First-principles data

Si: silicon with 1 B and 1 P added, and 4 Si removed, structure 5a31bc by PBEsol -> energy from the start -0.65 eV
HfO2: monoclinic HfO2 with 2 N and 1 O added, structure 1a75b0 by PBEsol -> energy from the start -3.55 eV